First-principles data

DFT-r2SCAN predicts that the (110) face of Ca₅Pd₂₄Ag₃ [Cmm2, #35] has a surface energy per unit area of 1.35 J/m2.

DFT-r2SCAN gives the (110) surface of BaCoGa6 [P4/mmm] a surface energy per unit area of 0.94 J/m2.

r²SCAN+rVV10 predicts that the (110) face of ThPa₃C₄ [P4/mmm, #123] has a surface energy per unit area of 1.36 J/m2.

DFT-r2SCAN predicts that the (013) face of ordered Hf₁.₅Ti₀.₅N [Amm2, #38] has a surface energy per unit area of 2.18 J/m2.